Computed values

| Crystal | Symmetry | System | Method | Density [g/cm3] | Cohesion energy [eV atom⁻¹] |
|---|---|---|---|---|---|
| indium tungsten oxide In$_{2}$WO$_{6}$ | C2/c | spin polarization neglected | DFT-r2SCAN | 7.59 | 5.35 |